Calculated properties

- C9H10ClCuNO3P [P-1]: r2SCAN+rVV10 electrons per atom (filled shells, N 2p) 3.7, band centre from the valence band top (filled shells, N 2p) -5.04 eV, electrons per atom (filled shells, H 1s) 0.6, band centre from the valence band top (filled shells, H 1s) -6.15 eV, electrons per atom (filled shells, Cu 3d) 9.7, band centre from the valence band top (filled shells, Cu 3d) -1.05 eV
- C18H12FNO3 [P-1]: r2SCAN+rVV10 electrons per atom (filled shells, N 2p) 3.3, band centre from the valence band top (filled shells, N 2p) -4.75 eV, electrons per atom (filled shells, F 2p) 5.2, band centre from the valence band top (filled shells, F 2p) -6.32 eV
- CaLa2Pd [Cmcm]: r2SCAN electrons per atom (filled shells, La 5d) 2.4, band centre from the Fermi level (filled shells, La 5d) -1.22 eV, electrons per atom (filled shells, La 4f) 0.1, band centre from the Fermi level (filled shells, La 4f) -1.59 eV, electrons per atom (filled shells, Pd 4d) 9.3, band centre from the Fermi level (filled shells, Pd 4d) -3.36 eV
- C14H10N2O5Zn [P2/c]: r2SCAN+rVV10 electrons per atom (filled shells, C 2p) 2.6, band centre from the valence band top (filled shells, C 2p) -5.02 eV, electrons per atom (filled shells, O 2p) 4.9, band centre from the valence band top (filled shells, O 2p) -4.20 eV
- La5MnOs3O16 [P-1]: r2SCAN+U electrons per atom (filled shells, Os 5d) 5.3, band centre from the valence band top (filled shells, Os 5d) -4.74 eV, electrons per atom (filled shells, O 2p) 4.8, band centre from the valence band top (filled shells, O 2p) -3.66 eV
- NiRhAl2 [P4/mmm]: r2SCAN electrons per atom (filled shells, Ni 3d) 9.0, band centre from the Fermi level (filled shells, Ni 3d) -2.32 eV, electrons per atom (filled shells, Rh 4d) 8.5, band centre from the Fermi level (filled shells, Rh 4d) -3.61 eV, electrons per atom (filled shells, Al 3p) 2.2, band centre from the Fermi level (filled shells, Al 3p) -4.64 eV
- monoclinic lithium metaborate: r2SCAN electrons per atom (filled shells, B 2p) 1.1, band centre from the valence band top (filled shells, B 2p) -4.68 eV, electrons per atom (filled shells, O 2p) 5.0, band centre from the valence band top (filled shells, O 2p) -2.64 eV
- Li4Pu3ZrS8 [R-3m]: r2SCAN electrons per atom (filled shells, Pu 6d) 2.1, electrons per atom (filled shells, Pu 5f) 5.4, band centre from the Fermi level (filled shells, Pu 5f) -1.05 eV, electrons per atom (filled shells, Zr 4d) 2.6, electrons per atom (filled shells, S 3p) 4.7, band centre from the Fermi level (filled shells, S 3p) -3.97 eV
- Ca2NbN3 [C2/c]: r2SCAN electrons per atom (filled shells, Nb 4d) 3.0, band centre from the valence band top (filled shells, Nb 4d) -3.03 eV, electrons per atom (filled shells, N 2p) 4.4, band centre from the valence band top (filled shells, N 2p) -2.02 eV
- CsRaSiO3(OH) [P21]: r2SCAN electrons per atom (filled shells, O 2p) 5.3, band centre from the valence band top (filled shells, O 2p) -1.99 eV
- MgAu8Sn2 [Immm]: r2SCAN electrons per atom (filled shells, Au 5d) 9.7, band centre from the Fermi level (filled shells, Au 5d) -4.70 eV, electrons per atom (filled shells, Sn 5s) 1.7, band centre from the Fermi level (filled shells, Sn 5s) -7.12 eV, electrons per atom (filled shells, Sn 5p) 2.7, band centre from the Fermi level (filled shells, Sn 5p) -3.91 eV
- La4RhPtBr2 [P2/m]: r2SCAN+rVV10 electrons per atom (filled shells, La 5d) 2.0, band centre from the Fermi level (filled shells, La 5d) -2.45 eV, electrons per atom (filled shells, La 4f) 0.2, band centre from the Fermi level (filled shells, La 4f) -2.67 eV, electrons per atom (filled shells, Rh 4d) 8.3, band centre from the Fermi level (filled shells, Rh 4d) -2.97 eV
- CsK2AgBr4 [Cmcm]: r2SCAN+rVV10 electrons per atom (filled shells, Br 4p) 5.7, band centre from the valence band top (filled shells, Br 4p) -1.26 eV
- Cu4TiSe4 [I-42m]: r2SCAN electrons per atom (filled shells, Cu 3d) 9.7, band centre from the valence band top (filled shells, Cu 3d) -2.05 eV, electrons per atom (filled shells, Ti 3d) 2.9, band centre from the valence band top (filled shells, Ti 3d) -2.44 eV, electrons per atom (filled shells, Se 4p) 4.8, band centre from the valence band top (filled shells, Se 4p) -3.63 eV
- Mo2Ni5Pt5 [C2/m]: r2SCAN electrons per atom (filled shells, Mo 4d) 5.2, band centre from the Fermi level (filled shells, Mo 4d) -3.63 eV, electrons per atom (filled shells, Ni 3d) 8.8, band centre from the Fermi level (filled shells, Ni 3d) -1.80 eV, electrons per atom (filled shells, Pt 5d) 8.9, band centre from the Fermi level (filled shells, Pt 5d) -4.23 eV
- C26H20O4 [P-1]: r2SCAN+rVV10 electrons per atom (filled shells, C 2p) 2.8, band centre from the valence band top (filled shells, C 2p) -4.56 eV, electrons per atom (filled shells, H 1s) 0.7, band centre from the valence band top (filled shells, H 1s) -5.60 eV, electrons per atom (filled shells, O 2p) 4.3, band centre from the valence band top (filled shells, O 2p) -5.25 eV
- CuZn(OH)3Cl [P21/m]: r2SCAN+U+rVV10 electrons per atom (filled shells, H 1s) 0.3, band centre from the valence band top (filled shells, H 1s) -6.32 eV, electrons per atom (filled shells, Cl 3p) 5.7, band centre from the valence band top (filled shells, Cl 3p) -1.91 eV
- Pb5Bi2Te8 [P-3m1]: r2SCAN+rVV10 electrons per atom (filled shells, Te 5s) 1.8, band centre from the valence band top (filled shells, Te 5s) -10.78 eV, electrons per atom (filled shells, Te 5p) 4.4, band centre from the valence band top (filled shells, Te 5p) -2.19 eV
- CrNiAl2 [P4/mmm]: r2SCAN electrons per atom (filled shells, Cr 3d) 5.3, band centre from the Fermi level (filled shells, Cr 3d) -2.30 eV, electrons per atom (filled shells, Ni 3d) 8.9, band centre from the Fermi level (filled shells, Ni 3d) -2.31 eV, electrons per atom (filled shells, Al 3p) 2.3, band centre from the Fermi level (filled shells, Al 3p) -4.10 eV
- CsRbCuF4 [Cmcm]: r2SCAN+U electrons per atom (filled shells, Cs 5p) 5.9, band centre from the valence band top (filled shells, Cs 5p) -6.41 eV, electrons per atom (filled shells, Rb 4p) 6.0, band centre from the valence band top (filled shells, Rb 4p) -9.10 eV, electrons per atom (filled shells, Cu 3d) 9.1, band centre from the valence band top (filled shells, Cu 3d) -3.36 eV
- YPd2Sn2 [I4/mmm]: r2SCAN electrons per atom (filled shells, Y 4d) 1.9, band centre from the Fermi level (filled shells, Y 4d) -1.96 eV, electrons per atom (filled shells, Pd 4d) 9.4, band centre from the Fermi level (filled shells, Pd 4d) -3.29 eV, electrons per atom (filled shells, Sn 5s) 1.3, band centre from the Fermi level (filled shells, Sn 5s) -8.04 eV
- Ca2Ag [Pnma]: r2SCAN electrons per atom (filled shells, Ag 4d) 9.9, band centre from the Fermi level (filled shells, Ag 4d) -5.22 eV
- Li2TlBiCl6 [R-3]: r2SCAN+rVV10 electrons per atom (filled shells, Tl 6s) 2.0, band centre from the valence band top (filled shells, Tl 6s) -3.21 eV, electrons per atom (filled shells, Tl 6p) 0.6, electrons per atom (filled shells, Bi 6s) 2.0, band centre from the valence band top (filled shells, Bi 6s) -9.15 eV, electrons per atom (filled shells, Bi 6p) 1.8
- Sc2Mn3Co [C2/m]: r2SCAN electrons per atom (filled shells, Sc 3d) 2.0, band centre from the Fermi level (filled shells, Sc 3d) -1.64 eV, electrons per atom (filled shells, Mn 3d) 5.7, band centre from the Fermi level (filled shells, Mn 3d) -2.81 eV, electrons per atom (filled shells, Co 3d) 7.9, band centre from the Fermi level (filled shells, Co 3d) -1.70 eV
- Ag3GaS3 [P21/c]: r2SCAN electrons per atom (filled shells, Ag 4d) 9.8, band centre from the valence band top (filled shells, Ag 4d) -3.57 eV, electrons per atom (filled shells, Ga 4s) 1.0, band centre from the valence band top (filled shells, Ga 4s) -8.10 eV, electrons per atom (filled shells, Ga 4p) 1.7, electrons per atom (filled shells, S 3p) 4.8
- LaAg2 [Cmcm]: r2SCAN electrons per atom (filled shells, La 5d) 2.5, band centre from the Fermi level (filled shells, La 5d) -2.00 eV, electrons per atom (filled shells, La 4f) 0.2, band centre from the Fermi level (filled shells, La 4f) -1.93 eV, electrons per atom (filled shells, Ag 4d) 9.8, band centre from the Fermi level (filled shells, Ag 4d) -5.05 eV
- ZnIn8Sn2 [C2/m]: r2SCAN electrons per atom (filled shells, Zn 3d) 10, band centre from the Fermi level (filled shells, Zn 3d) -7.54 eV, electrons per atom (filled shells, In 5s) 1.4, band centre from the Fermi level (filled shells, In 5s) -4.58 eV, electrons per atom (filled shells, In 5p) 1.8, band centre from the Fermi level (filled shells, In 5p) -3.65 eV
- La2Co2P2N [C2/m]: r2SCAN electrons per atom (filled shells, La 5d) 2.0, band centre from the Fermi level (filled shells, La 5d) -3.06 eV, electrons per atom (filled shells, La 4f) 0.2, band centre from the Fermi level (filled shells, La 4f) -1.99 eV, electrons per atom (filled shells, Co 3d) 7.8, band centre from the Fermi level (filled shells, Co 3d) -2.42 eV
- Y2CoPdO6 [P21/c]: r2SCAN+U electrons per atom (filled shells, O 2p) 5.0, band centre from the valence band top (filled shells, O 2p) -2.99 eV
- HfRh2Au [P4/mmm]: r2SCAN electrons per atom (filled shells, Hf 5d) 2.9, band centre from the Fermi level (filled shells, Hf 5d) -3.10 eV, electrons per atom (filled shells, Rh 4d) 8.4, band centre from the Fermi level (filled shells, Rh 4d) -2.32 eV, electrons per atom (filled shells, Au 5d) 9.5, band centre from the Fermi level (filled shells, Au 5d) -5.21 eV
- Y3Ga3Si [Imm2]: r2SCAN electrons per atom (filled shells, Y 4d) 2.0, band centre from the Fermi level (filled shells, Y 4d) -1.85 eV, electrons per atom (filled shells, Ga 4s) 1.0, band centre from the Fermi level (filled shells, Ga 4s) -6.74 eV, electrons per atom (filled shells, Ga 4p) 2.4, band centre from the Fermi level (filled shells, Ga 4p) -2.51 eV
- 27R-carborundum: r2SCAN electrons per atom (filled shells, Si 3p) 2.0, electrons per atom (filled shells, C 2p) 3.8, band centre from the valence band top (filled shells, C 2p) -3.68 eV